r²SCAN+D3(BJ) gives a two-dimensional (2D) nanosheet of MgVI4 (P2/m, no. 10) (2 monolayers) a cleaving energy of 0.22 J/m2.